DFT results

YbGa₂Al₂(103) in I4/mmm, Al-terminated, with Ga beneath by r2SCAN → surface energy 0.81 J m⁻²
Ti3GaC2 in P63/mmc, (10-12) surface, ending in half a plane of Ga2C2 over Ti by r2SCAN → surface energy 2.59 J m⁻²
ScRh3Ga2 in P-3m1, (11-20) surface, ending in ScRh3Ga2 over ScRh3Ga2 by r2SCAN → surface energy 1.67 J m⁻²
Pt₂Si(101) in I4/mmm, Pt-terminated, with Si beneath by r2SCAN → surface energy 1.41 J m⁻²
rock-salt YP in Fm-3m, (111) surface, ending in half a plane of Y over P by r2SCAN → surface energy 2.03 J m⁻²
Rb₃Cr(OH)₆(11-20) in R-3c, terminated by 2 Rb, with 2 O beneath by r²SCAN+U → surface energy 0.32 J m⁻²
Ca₂Zn₂Bi₃(001) in C2/m, Ca-terminated, with Bi beneath by r²SCAN+rVV10 → surface energy 0.56 J m⁻²
Ni₃Pb₂S₂(01-12) in R-3m, terminated by half a plane of NiPb₂, with S beneath by r2SCAN → surface energy 0.85 J m⁻²
YP₃O₉(100) in P2₁/m, O-terminated, with 5 O beneath by r2SCAN → surface energy 0.45 J m⁻²
post-perovskite CaSnO₃(130), CaO-terminated, with 2 O beneath by r2SCAN → surface energy 1.08 J m⁻²
half-Heusler TiCoSb(100) in F-43m, terminated by half a plane of Co, with TiSb beneath by r2SCAN → surface energy 2.14 J m⁻²
Ba2NH in R-3m, (10-14) surface, ending in Ba over NH by r2SCAN → surface energy 0.32 J m⁻²
SrZnBi₂(103) in I4/mmm, terminated by half a plane of Bi, with Sr beneath by r²SCAN+rVV10 → surface energy 0.59 J m⁻²
Mn(OH)Cl in Pnma, (100) surface, ending in Cl (out of OHCl) over Mn, OH (out of OHCl), OHCl, Mn, Mn, OHCl and OHCl by r²SCAN+U+rVV10 → surface energy 0.62 J m⁻²
ramanite-(Rb) (RbB₅O₆(OH)₄·2H₂O), (010) surface, H-terminated, with H beneath by r²SCAN+rVV10 → surface energy 0.25 J m⁻²
Sr₂PdIrO₆(100) in C2/m, Sr-terminated, with O beneath by r2SCAN → surface energy 1.24 J m⁻²
TmPd₂Si₂(101) in I4/mmm, terminated by half a plane of Tm, with Pd beneath by r2SCAN → surface energy 1.66 J m⁻²
LaMgNiSn₂(112) in P4/nmm, Ni-terminated, with Sn beneath by r2SCAN → surface energy 0.93 J m⁻²
C15b ZrNi₅(110), terminated by half a plane of Ni, with ZrNi₃ beneath by r2SCAN → surface energy 2.41 J m⁻²
Ca₂BiO₄(110) in Fd-3m, terminated by half a plane of CaO₂, with CaBiO₂ beneath by r2SCAN → surface energy 0.75 J m⁻²
LiSiB₆(010) in Cmce, Li-terminated, with Si beneath by r2SCAN → surface energy 2.39 J m⁻²
SrAl2H2 in P-3m1, (01-11) surface, ending in H over Al by r2SCAN → surface energy 0.86 J m⁻²
Ag₂MgGeS₄(010) in Pmn2₁, Ag₂S₂-terminated, with GeS beneath by r2SCAN → surface energy 0.23 J m⁻²
NiAsO2 in P2/c, (100) surface, ending in half a plane of As over O by r2SCAN → surface energy 0.37 J m⁻²
LuBiO₃(111) in C2/c, terminated by half a plane of O, with Bi beneath by r2SCAN → surface energy 0.74 J m⁻²
Y₂Ru₂In(001) in Immm, Y-terminated, with Ru₂In beneath by r2SCAN → surface energy 1.35 J m⁻²
Bi₃PS₃(100) in P2₁/m, S-terminated, with Bi beneath by r²SCAN+rVV10 → surface energy 0.35 J m⁻²
La₂Rh₃Al₉(110) in Cmcm, Al-terminated, with LaRh₂Al₅ beneath by r2SCAN → surface energy 1.56 J m⁻²
CaWF₅(11-2) in C2/c, terminated by 2 F, with F beneath by r²SCAN+U → surface energy 0.51 J m⁻²
anti-post-perovskite V₃PN(130), P-terminated, with V beneath by r2SCAN → surface energy 1.23 J m⁻²
ScPd₅S(001) in P4/mmm, terminated by half a plane of S, with 2 Pd beneath by r2SCAN → surface energy 0.58 J m⁻²
TiTaN(010) in Pnma, TiTaN-terminated, with TiTaN beneath by r2SCAN → surface energy 2.14 J m⁻²